First-principles data

Compound  System  Functional  Remark  Result
gaseous GaCl3(AsH3)  name: (arsine)trichlorogallium  CCSD(T)//ωB97X-D3(BJ)  not checked against measurements; DFT may falsely share the charge between the ion's pieces  adiabatic ionization energy (cation is a weakly bound complex of fragments) 9.69 eV
gaseous Mg(NMe2)(OH)  name: (dimethylamido)(hydroxo)magnesium  CCSD(T)//ωB97X-D3(BJ)  not checked against measurements; a structure keeps a stray imaginary mode  adiabatic ionisation potential (AIP) 7.42 eV
gaseous SiH2(Me-amd)  name: (N,N'-dimethylacetamidinato)dihydridosilicon  ωB97M-V//ωB97X-D3(BJ)  not checked against measurements  adiabatic ionisation potential (AIP) 4.28 eV
gaseous PH3  name: phosphine  ωB97M-V//ωB97X-D3(BJ)  not checked against measurements  adiabatic ionisation potential (AIP) 9.85 eV
gaseous Ge(SiH3)4  name: tetrakis(silyl)germane  r²SCAN-D4//ωB97X-D3(BJ)  not checked against measurements  adiabatic ionisation potential (AIP) 8.53 eV; EA (adiabatic) 0.42 eV; vertical photodetachment energy of the anion 1.67 eV
gaseous Sn(CH2SiMe3)Cl2  name: dichloro(trimethylsilylmethyl)tin  ωB97M-V//ωB97X-D3(BJ)  not checked against measurements  adiabatic ionisation potential (AIP) 7.31 eV
gaseous RuBr3  name: ruthenium tribromide  r²SCAN-D4//ωB97X-D3(BJ)  not checked against measurements; a ground state's spin is unsure  adiabatic ionisation potential (AIP) 8.86 eV
gaseous FeOF2  name: difluorooxoiron  ωB97M-V//ωB97X-D3(BJ)  not checked against measurements; a ground state's spin is unsure; spin-contaminated  adiabatic ionisation potential (AIP) 11.72 eV
gaseous Me2SO2  name: dimethyl sulfone  r²SCAN-D4//ωB97X-D3(BJ)  -  adiabatic ionisation potential (AIP) 10.28 eV
gaseous AsMe3  name: trimethylarsine  r²SCAN-D4//ωB97X-D3(BJ)  -  adiabatic ionisation potential (AIP) 7.86 eV
gaseous GeCl3I  name: trichloroiodogermane  CCSD(T)//ωB97X-D3(BJ)  not checked against measurements  adiabatic ionisation potential (AIP) 9.90 eV; EA (adiabatic) 2.13 eV
gaseous W(iPr)F5  name: pentafluoro(isopropyl)tungsten  PBE0-D3(BJ)//ωB97X-D3(BJ)  not checked against measurements; DFT may falsely share the charge between the ion's pieces  adiabatic ionization energy (cation is a weakly bound complex of fragments) 8.73 eV